WC predicts that CaSrSe₃S [Aem2, #39] (remark: doubtful: it includes the strain energy of another functional's geometry) has an E_mix (ref. SrCaSe₄ and SrCaS₄, both P4/nbm) of 12.21 meV atom⁻¹.

WC gives CaSrSeS₃ [Aem2, #39] (remark: doubtful: it includes the strain energy of another functional's geometry) an E_mix (ref. SrCaSe₄ and SrCaS₄, both P4/nbm) of 12.84 meV atom⁻¹.